Calculated properties

Crystal; Space group; Case; Theory; Result
hexagonal AuLiBa2As2; #187; +1% equibiaxial strain in (10-10); PET-OMat-S (machine-learned potential); lowest optical phonon at the zone centre (negative if imaginary) 58.60 cm⁻¹
rhombohedral HfHgCl6; #148; +3% [0001] uniaxial strain; r2SCAN; "lowest optical phonon at the zone centre (negative if imaginary) 44.84 cm⁻¹; mean electronic relative permittivity 4.085; long-wavelength refractive index (mean over directions) 2.021; birefringence (extraordinary less ordinary index) 0.077"
rhombohedral AlCd3ScO6; #160; at the lattice parameters of ScZn3AlO6; PBEsol; lowest optical phonon at the zone centre (negative if imaginary) -96.07 cm⁻¹
cubic Be4Te3O; #215; -; PBEsol; lowest optical phonon at the zone centre (negative if imaginary) 96.40 cm⁻¹
rhombohedral TaLaCa2O6; #148; -1.6% equibiaxial strain in (0001); r2SCAN; "lowest optical phonon at the zone centre (negative if imaginary) 117.8 cm⁻¹; mean electronic relative permittivity 4.064; long-wavelength refractive index (mean over directions) 2.016; birefringence (extraordinary less ordinary index) 0.005"
cubic RhScTe; #216; +2.25% equibiaxial strain in (001); optB86b-vdW; lowest optical phonon at the zone centre (negative if imaginary) 158.2 cm⁻¹
tetragonal HgBa2Te2F2; #115; -; SevenNet-0 (machine-learned potential); lowest optical phonon at the zone centre (negative if imaginary) 26.47 cm⁻¹
monoclinic SnBr2; #12; pressure: 8 GPa; LDA; lowest optical phonon at the zone centre (negative if imaginary) 42.69 cm⁻¹
wurtzite ZnS; P63mc; +4.5% shear strain between [1-100] and [0001]; LDA; lowest optical phonon at the zone centre (negative if imaginary) 68.55 cm⁻¹
InScCu2O2Te2; P4mm; at 15 GPa; r2SCAN; lowest optical phonon at the zone centre (negative if imaginary) 78.94 cm⁻¹
monoclinic WMoTi4C4; #6; -; PET-MAD-S 1.6 (machine-learned potential); lowest optical phonon at the zone centre (negative if imaginary) 103.7 cm⁻¹
InAlP2; P-4m2; at 1 GPa; HSE06; lowest optical phonon at the zone centre (negative if imaginary) 64.54 cm⁻¹
K4Cu4SeS3; Imm2; -; r2SCAN; lowest optical phonon at the zone centre (negative if imaginary) 60.17 cm⁻¹
TaNbW2Mo8; P-1; +2.4% biaxial strain in the (100) plane, other dimensions held; r2SCAN; lowest optical phonon at the zone centre (negative if imaginary) 112.1 cm⁻¹
orthorhombic Ga5P4Sb; #44; -; r2SCAN; lowest optical phonon at the zone centre (negative if imaginary) 62.53 cm⁻¹
GaAl2P2As; P3m1; at 2 GPa; PBEsol; "lowest optical phonon at the zone centre (negative if imaginary) 64.15 cm⁻¹; mean lattice thermal conductivity at 300 K 38.94 W/(m K); lattice thermal conductivity across the c axis at 300 K 43.07 W/(m K); lattice thermal conductivity along the c axis at 300 K 30.69 W/(m K); mean lattice thermal conductivity at 300 K with a single isotope of each element 39.48 W/(m K)"
tetragonal Ag2Cs3Cl2Br3; #139; -; PBEsol; "lowest optical phonon at the zone centre (negative if imaginary) 14.19 cm⁻¹; mean electronic relative permittivity 3.236; long-wavelength refractive index (mean over directions) 1.799; birefringence (extraordinary less ordinary index) -0.048"
WVSiGe3; Amm2; -; PBEsol; "lowest optical phonon at the zone centre (negative if imaginary) 134.7 cm⁻¹; electron-phonon coupling constant λ 0.199; electrons' mean free path at 300 K 10.79 nm"
monoclinic GaInSSe; #8; -; rev-vdW-DF2; lowest optical phonon at the zone centre (negative if imaginary) 71.03 cm⁻¹
tetragonal In2Ba2O5; #123; -; PBEsol; lowest optical phonon at the zone centre (negative if imaginary) 55.60 cm⁻¹
trigonal Tl3Pd2; #164; -2.4% equibiaxial strain in (10-10); vdW-DF; lowest optical phonon at the zone centre (negative if imaginary) 43.00 cm⁻¹
hexagonal SnZr2; #194; -; HISS; lowest optical phonon at the zone centre (negative if imaginary) 92.04 cm⁻¹
cubic NbO; #221; -; LDA; lowest optical phonon at the zone centre (negative if imaginary) 168.2 cm⁻¹
uzonite (As4S5); -; pressure: 1 GPa; HSE06+D3(BJ); lowest optical phonon at the zone centre (negative if imaginary) 35.59 cm⁻¹